With AM05, we obtain for WNbC2 (space group Amm2) (remark: doubtful: it includes the strain energy of another functional's geometry) a formation enthalpy of -0.2 eV per atom. Calculations on Zr8Co2CuNi (space group P422) with r2SCAN yield a lowest optical phonon frequency at Γ (imaginary shown as negative) of 87.26 cm^-1.